First-principles data

chromium antimonate (CrSbO4) (#119) by r²SCAN+U → mean Bader charge (Cr) 1.91 e, mean Bader charge (Sb) 3.11 e, mean Bader charge (O) -1.26 e
Ca5Ag5Zn2 (C2/m) by r2SCAN meta-GGA → mean Bader charge (Ca) 1.36 e, mean Bader charge (Ag) -1.16 e, mean Bader charge (Zn) -0.50 e
C14H16CuN2O6 (#2) by r²SCAN+rVV10 → mean Bader charge (N) -1.33 e, mean Bader charge (H) 0.15 e, mean Bader charge (Cu) 1.16 e, mean Bader charge (C) 0.46 e, mean Bader charge (O) -1.24 e
Pd3Te (#82) by r2SCAN meta-GGA → mean Bader charge (Pd) -0.11 e, mean Bader charge (Te) 0.33 e